Computed values

Formula & System & Functional & Calculated Eg (direct) [eV] & experimental value \\
\hline
beta-trisilicon tetranitride & (0001) surface, 7.3 Å film & HSE06@PBE & 3.262 & bulk Si3N4 (γ, spinel, Fd-3m): band gap = 5.05 eV \\